DFT results

Ga2MoN4 (R-3) / r²SCAN with the gap of HSE06, with independent particles / highest principal refractive index at 532 nm 2.65
AcGaN2 (P21/c) / r²SCAN with the gap of HSE06, with independent particles / highest principal refractive index at 532 nm 2.67